Simulation summary

formula, space group, method, result
monoclinic YZr5N4, C2/m, "phonons alone in r2SCAN, at 300 K", mean free path of electrons at 300 K 4.3 nm; phonon-limited resistivity at 300 K 52.01 μΩ cm
tetragonal YB2C2, I4/mcm, "phonons alone in PBEsol, at 300 K", mean free path of electrons at 300 K 11.1 nm
Ni2GaAl2, P-3m1, "phonons alone in PBEsol, at 300 K", mean free path of electrons at 300 K 26.0 nm
cubic V2CrFe, Fm-3m, "phonons alone in PBEsol, at 300 K", mean free path of electrons at 300 K 14.1 nm
cubic Fe4AlSi3, Im-3m, "phonons alone in PBEsol, at 300 K", mean free path of electrons at 300 K 21.6 nm
hexagonal Sc3TaN4, P63/mmc, "phonons alone in PBEsol, at 300 K", mean free path of electrons at 300 K 31.2 nm
tetragonal zirconium disilicide, P42/nmc, "phonons alone in PBEsol, at 300 K", mean free path of electrons at 300 K 13.2 nm
CaAg11Al, C2/m, "phonons alone in r2SCAN, at 300 K", mean free path of electrons at 300 K 14.6 nm
tetragonal Sc2HfAu6, I4/mmm, "phonons alone in PBEsol, at 300 K", mean free path of electrons at 300 K 12.0 nm
orthorhombic TaW2C2N, Amm2, "phonons alone in r2SCAN, at 300 K", mean free path of electrons at 300 K 27.8 nm
Mo2RuAl4B2, Pmmn, "phonons alone in PBEsol, at 300 K", mean free path of electrons at 300 K 11.1 nm
NaCa2Ga2N2F, I4/mmm, "phonons alone in PBEsol, at 300 K", mean free path of electrons at 300 K 20.1 nm
HfTi5N6, C2/m, "phonons alone in r2SCAN, at 300 K", mean free path of electrons at 300 K 3.4 nm
hexagonal ScBeSi, P63/mmc, "phonons alone in PBEsol, at 300 K", mean free path of electrons at 300 K 7.4 nm
tetragonal Sc2CdC, P4/nmm, "phonons alone in PBEsol, at 300 K", mean free path of electrons at 300 K 5.2 nm
ZrTiN2, R-3m, "phonons alone in PBEsol, at 300 K", mean free path of electrons at 300 K 4.6 nm
trigonal LiCa2Ni3H9, P-3m1, "phonons alone in PBEsol, at 300 K", mean free path of electrons at 300 K 37.2 nm
hexagonal Nb2SnB, P63/mmc, "phonons alone in PBEsol, at 300 K", mean free path of electrons at 300 K 8.2 nm
monoclinic MgHf2N3, C2/m, "phonons alone in PBEsol, at 300 K", mean free path of electrons at 300 K 7.0 nm
Ti2V5C4N3, R-3m, "phonons alone in PBEsol, at 300 K", mean free path of electrons at 300 K 4.9 nm
orthorhombic MgCoB4, Cmmm, "phonons alone in PBEsol, at 300 K", mean free path of electrons at 300 K 17.1 nm
TiV2C3, P-3m1, "phonons alone in PBEsol, at 300 K", mean free path of electrons at 300 K 3.3 nm
tetragonal Pd5InAs, P4/mmm, "phonons alone in PBEsol, at 300 K", mean free path of electrons at 300 K 31.9 nm
orthorhombic Sc3ZnAl7Ge, Pmmm, "phonons alone in PBEsol, at 300 K", mean free path of electrons at 300 K 14.0 nm